Simulation summary

Formula  Space group  Case  Theory  E_f [eV per atom]
tetragonal Rh2Si  I4/mcm, no. 140  -  r2SCAN  -0.61
Ni25Si9  P-3  -  r2SCAN  -0.44
orthorhombic Al2InN3  Cmc21, no. 36  non-spin-polarized  r2SCAN  -1.06
orthorhombic CdGeRb2Se4  Fddd, no. 70  -  r2SCAN  -0.87
orthorhombic K2P2Pd3  Cmcm, no. 63  -  r2SCAN  -0.46
rhombohedral B3Mo  R-3m, no. 166  -  r2SCAN  -0.34
La4AuCl3  R-3m  -  r2SCAN+rVV10  -1.61
rhombohedral S32TaTi15  R-3m, no. 166  -  r2SCAN  -1.47
tetragonal BaO6PbTi2  P4mm, no. 99  -  HSE06  -2.78
CaSnF6  R-3  -  r2SCAN+U  -3.34
tetragonal Ba2S2Se2Zr  I4/mmm, no. 139  -  r2SCAN+rVV10  -2.21
orthorhombic AlHo2Ni2  Immm, no. 71  -  r2SCAN  -0.57
tetragonal BiCl2NdO2  P4/nmm, no. 129  -  r2SCAN+rVV10  -2.47
orthorhombic PSbSnZn  I212121, no. 24  -  r2SCAN+rVV10  -0.12
tetragonal GeHf2O8Zr  I-42m, no. 121  -  HSE06  -3.14
PbMg7Hg8O16  C2/m  -  PBEsol  -1.45